First-principles data

Crystal, Symmetry, Theory, Remark, Calculated energy by which filled surface states extend into the bandgap [eV]
β-strontium orthosilicate, "P21/c, no. 14", a search for surface states (r2SCAN), may differ on a face or cut of like energy, 0.00